First-principles data

## W2TiMoTe8 (P-6m2), Mo_Te^0 (site 2 of 4), 36-site supercell
r²SCAN-L results
mean density of states in a window of roughly ±0.4 eV centred on E_F: 0.317 states/eV per atom

## La7BiSb2N2 (I4/mmm)
r²SCAN+SOC results
mean density of states in a window of roughly ±0.4 eV centred on E_F: 0.773 states/eV per atom

## D019 Ti3Sn, vanadium-on-Sn substitution, sublattice concentration 1/6
rMS-RPBEl results
mean density of states in a window of roughly ±0.4 eV centred on E_F: 1.132 states/eV per atom

## CoNi (Pmmn), V_Co^0 (next to 5 Co and 7 Ni), 24-site supercell
DFT-r2SCAN results
mean density of states in a window of roughly ±0.4 eV centred on E_F: 0.873 states/eV per atom
spin polarisation of the electronic states near the Fermi level: -69.15 %
net spin magnetisation per cell: 28.57 μB
largest on-site spin moment: 1.989 μB

## Mg2Y2Cu (C2/c), neutral Cu-on-Y antisite, 30-atom cell
DFT-r2SCAN results
mean density of states in a window of roughly ±0.4 eV centred on E_F: 0.769 states/eV per atom

## Y5Ge3C (P63/mcm)
DFT-r2SCAN results
mean density of states in a window of roughly ±0.4 eV centred on E_F: 0.485 states/eV per atom

## AgMnTiS4 (Imma), neutral S-on-Ag antisite, 28-atom cell
DFT-PBEsol results
mean density of states in a window of roughly ±0.4 eV centred on E_F: 0.438 states/eV per atom
spin polarisation of the electronic states near the Fermi level: 7.91 %
net spin magnetisation per cell: 0.584 μB
largest on-site spin moment: 2.945 μB

## HfVTa2Ge2 (I4mm)
MS2 results
mean density of states in a window of roughly ±0.4 eV centred on E_F: 0.516 states/eV per atom

## Ti3AlC2 (P63/mmc), Sb substituting for Al, 1 in 8
DFT-PBEsol results
mean density of states in a window of roughly ±0.4 eV centred on E_F: 0.308 states/eV per atom

## Ca2Pt7GaSi3 (I-4m2)
r²SCAN-L results
mean density of states in a window of roughly ±0.4 eV centred on E_F: 0.289 states/eV per atom

## Cu7Ge (Fm-3m), Bi_Ge, sublattice concentration 1/4
MS1 results
remark: doubtful
mean density of states in a window of roughly ±0.4 eV centred on E_F: 0.318 states/eV per atom

## zeta phase FeZn13, Ga_Zn (site 1 of 5), x_Ga = 7.69%
DFT (LDA) results
mean density of states in a window of roughly ±0.4 eV centred on E_F: 0.272 states/eV per atom

## LaPd4Se2 (P4_2/mnm)
optB88-vdW results
mean density of states in a window of roughly ±0.4 eV centred on E_F: 0.501 states/eV per atom

## Sc2HfN3 (P-3m1), C substituting for N (next to 3 Hf and 3 Sc), 1 in 12
HSEsol results
mean density of states in a window of roughly ±0.4 eV centred on E_F: 0.127 states/eV per atom

## AgSn2 (I4/mmm), Pb_Sn, sublattice concentration 1/18
DFT-HSE06 results
mean density of states in a window of roughly ±0.4 eV centred on E_F: 0.358 states/eV per atom

## Mo3VSe7Te (P3m1), Sb_Se (site 7 of 7), x_Sb = 3.57%
mBEEF results
mean density of states in a window of roughly ±0.4 eV centred on E_F: 0.299 states/eV per atom
spin polarisation of the electronic states near the Fermi level: 14.79 %
net spin magnetisation per cell: 3.992 μB
largest on-site spin moment: 1.424 μB